Simulation summary

crystal & symmetry & case & theory & remark & average of the two in-plane principal stresses (tension taken as positive) [GPa] \\
\hline
AuCuIn₈ & C222 & -3% isotropic strain within the (001) plane & PBEsol & - & -2.935 \\
Si₂CGe & I4̄2d & biaxially strained by +1.5% in the (100) plane, cell otherwise fixed & GFN1-xTB (tight binding) & - & 4.170 \\
CoAgCu & P3m1 & -1.5% isotropic strain within the (0001) plane & PBEsol & doubtful & -5.689 \\
alpha-WO₃ & P4/ncc & biaxially strained by +3.6% in the (001) plane, cell otherwise fixed & r²SCAN & - & 10.62 \\
ordered Si₀.₅Ge₀.₅ & Cc & biaxially strained by -3% in the (010) plane, cell otherwise fixed & PBEsol & - & -6.895 \\
RhCu3 & Cmmm & +0.75% biaxial strain in the (001) plane & PBE & doubtful & 2.028 \\
ordered MoSe₀.₂₅Te₁.₇₅ & Pm & biaxially strained by +3% in the (001) plane, cell otherwise fixed & rev-vdW-DF2 & - & 4.316 \\
Hg₂Sb₂Te₅ & P3̄m1 & -1% isotropic strain within the (0001) plane & PBE+D3(BJ) & - & -0.537 \\
ordered Hg₀.₅Zn₀.₅Se₀.₅Te₀.₅ & P3m1 & -1.5% isotropic strain within the (112̄0) plane & rev-vdW-DF2 & - & -1.000 \\
K₄ZnP₂ & R3̄m & biaxially strained by +4.5% in the (0001) plane, cell otherwise fixed & PBEsol & - & 1.580 \\
HfO₂ & P4₂/nmc & -2% isotropic strain within the (001) plane & PBEsol & - & -13.15 \\
Y₃Sc₄N₇ & Cm & -3% isotropic strain within the (001) plane & r²SCAN & - & -14.33 \\
BaCuPbO₄ & I4mm & biaxially strained by +2.25% in the (100) plane, cell otherwise fixed & PBEsol & doubtful & 4.206 \\
GeO2 & Pccn & +4.5% biaxial strain in the (001) plane & r²SCAN & - & 6.912 \\
ordered Ge₂.₅Si₀.₅N₄ & R3̄m & biaxially strained by +2.25% in the (112̄0) plane, cell otherwise fixed & PBE & - & 11.98 \\
Au₇Cu₃ & C2 & -3% isotropic strain within the (100) plane & PBE & - & -3.114 \\
WMoSeTe3 & P3m1 & -2.25% biaxial strain in the (0001) plane & rev-vdW-DF2 & - & -4.094 \\
ordered W₀.₇₅Mo₀.₂₅O₃ & P4mm & +0.75% isotropic strain within the (001) plane & PBEsol & - & 3.413 \\
BaHfSi₃O₉ & P6̄c2 & +1.6% isotropic strain within the (0001) plane & r²SCAN & - & 2.809 \\
zinc-blende ZnS & - & -2% isotropic strain within the (111) plane & PBEsol & doubtful & -3.457 \\
AgZn₃ & P6̄m2 & +2.4% isotropic strain within the (0001) plane & r²SCAN & - & 4.022 \\
ordered Ge₀.₅Si₀.₅O₂ & P2₁ & -1.6% isotropic strain within the (001) plane & rigid-ion Morse (force field) & - & -0.264 \\
Ge4S2SeTe & Pm & -2% biaxial strain in the (001) plane & rev-vdW-DF2 & - & -2.260 \\
ordered Ge₀.₅Si₀.₅C & P3m1 & +2.4% isotropic strain within the (112̄0) plane & PBEsol & - & 11.33 \\